First-principles data

## the reaction Hf(N(CH3)2)Cp(NH)* → Hf(N(CH3)2)(Cp)* + NH* on Hf/N-terminated HfN(100)
rev-vdW-DF2 results
remark: this method missed its lab check
activation energy from the adsorbed reactant: 2.07 eV